{"compound": "the reaction Ru(dmpd)* → Ru* + dmpd* on Ru(0001)", "system": "dmpd: 2,4-dimethylpentadienyl", "method": "RPBE//rev-vdW-DF2", "remark": "this method puts whole depositions too far uphill", "surface reaction energy ΔE, each adsorbate in its own cell [eV]": 0.05}
{"compound": "reaction N2H4* + F* → NH2NH* + HF* on the Mo(321) surface", "method": "optB88-vdW//rev-vdW-DF2", "remark": "not checked against measurements", "surface reaction energy ΔE, each adsorbate in its own cell [eV]": 1.05}